formula, system, method, remark, shortest bond length Cu-Cu [Å], longest bond length Cu-Cu [Å], bond length Cu-Cl (to the adsorbate) [Å]
adsorbate-free Cu (111) facet, "surface Cu atom (bonded to 9 Cu, and to Cl of the adsorbate; level with the adsorbate-free surface's top heavy atom; one of 2 alike) beside intact adsorbed CCl4, areal coverage of 1.14 per square nanometer", r2SCAN+rVV10, "at best metastable, as a reacted form is lower", 2.50, 2.55, 2.64